Calculated properties

Crystal	Symmetry	Functional	Atomic volume [Å^3/atom]
Cu2AuAl	P4/mmm	PET-OMAD-S (machine-learned potential)	13.5